First-principles data

* (001) Mg2AuInS4 surface in Cm: r2SCAN meta-GGA (remark: perhaps lowered by a distortion) γ_surf 0.4 J/m²
* (10-14) rhombohedral lanthanum nickel manganite surface: r2SCAN meta-GGA γ_surf 1.3 J/m²
* (11-23) ordered Hg0.8Zn0.2Se surface in R3m: r²SCAN+rVV10 γ_surf 0.3 J/m²
* SnP2Se3S3 in R3, (0001) surface: r²SCAN+rVV10 γ_surf 0.1 J/m²
* (100) Hg2ZnS3 surface in Imm2: r²SCAN+rVV10 γ_surf 0.4 J/m²
* (101) Sc5SiSe5 surface in C2/m: r2SCAN meta-GGA γ_surf 0.6 J/m²
* (012) NbRhGe surface in Pnma: r2SCAN meta-GGA γ_surf 2.2 J/m²
* (21-37) NbMo6 surface in R-3m: r2SCAN meta-GGA γ_surf 3.1 J/m²